Q: What does PBEsol+DMFT give for NiSn2 (R-3m, No. 166) (at the lattice parameters of AuSn2)?
A: The largest long-lived d-shell local moment in the paramagnetic state is 0.080 Bohr magnetons, the largest instantaneous d-shell magnetic moment is 0.987 Bohr magnetons and the m*/m_band is 1.274.